amorphous-phase WO3, 3 cells, 108 atoms per cell; PBE0-D3(BJ) on r²SCAN+rVV10 geometries (remark: a learned potential made the glass; its cells are open ones, with large voids); computed E_g at Γ (median, tail states counted): 4.42 eV
amorphous Ga-Zn oxide (Ga:Zn = 1:1), Ga atom (bonded to 4 O; 3.59 Å from the defect) at interstitial H (charge +1; as a hydroxyl; nearest metals Zn at 2.3 Å, Zn at 2.4 Å, Zn at 2.4 Å, Zn at 2.6 Å and Ga at 3.6 Å); r²SCAN (remark: not checked against measurements; a learned potential made the glass; without the cell's charged background, about 0.2 eV higher per unit of positive charge; with the core hole its sign may differ); ΔE_B(Ga 1s, initial state) with respect to the pristine-film Ga average: 0.34 eV; initial-state Ga 1s core-level binding energy shift relative to the same atom in the defect-free structure: 0.02 eV
3C-CSi, defect pair of Si-site P and a vacant Si site (P_{Si}–Va_{Si}), 3C polytype, charge -1, Cs symmetry, local vibrational mode: the 3rd highest of 3, mostly of atoms other than the defect's P, in a phonon gap; HSE06 at r²SCAN's lattice (remark: its lab check passed, but had no case like this); ν_harm: 737 cm^-1
rutile O2Sn, defect pair of Sn-site Al and Sn-site Ga (Al_{Sn}–Ga_{Sn}), charge -1, spin 1/2, about Cs symmetry, nucleus: Sn with 6 O at 2.06 to 2.10 Å, 3.69 Å from the atom with the most spin; PBEsol on HSE06 geometries; Voronoi spin population of the atom: -0.001 electrons
solution-phase reaction [MoO3(OH)]⁻ + C4H6O5 ⇌ [MoO2(C4H4O5)(OH)(H2O)]⁻ in water, ligand, in any protonation state: L-malate; ωB97M-V/SMD//B3LYP-D4 with 12 explicit outer waters plus a DLPNO-CCSD(T) correction found without them (remark: not checked against measurements, and ωB97M-V/SMD's mean absolute error on binding constants is 2.5 log units); log_10 K (25 °C): 3.0
Zn-site Sn near the a-Al2O3/a-InGaZn4O7 interface, interface 2, depth 1.4 Å into a-InGaZn4O7, 4 oxygen neighbors; HSE (remark: one site in one model; one charge is only metastable; the glass itself may hold the carrier; includes a wider rearrangement of the stack; not converged with the cell's size; this method missed its lab check; includes rebonding); ε_vert(+1→+2) − E_VBM(a-InGaZn4O7): 0.55 eV; lattice relaxation energy following the vertical +1 → +2 transition: 2.14 eV; mass-weighted distortion ΔQ (+2/+1): 31.9 amu^½ Å
polar Pca2₁ phase of HfO2 with 6.25 cat.% Ti, Hf30Ti2O64 SQS (one configuration), (001) film strained biaxially by +2%, collective polarization reversal, anions crossing the cation planes, Pbcm-mediated; r²SCAN (remark: the same calculation in r2SCAN+rVV10 missed its lab check; real films switch at far lower fields); E_c,int from the path's maximum slope, forward direction: 17.4 MV/cm; intrinsic coercive field for backward switching, from the steepest slope of the energy path: 17.3 MV/cm
SiH2(NHtBu)2 adsorbed on bare Cu2O(111), coverage 0.81 per nm², reacted: split into SiC8H21N2 (on Cu and O) and OH (with O from the surface, unbound), 1 Si-H bond opened; ωB97M-V//r²SCAN+rVV10 (remark: not checked against measurements; other products may be lower); reactive adsorption energy relative to the gas-phase molecule (negative = exothermic): -2.68 eV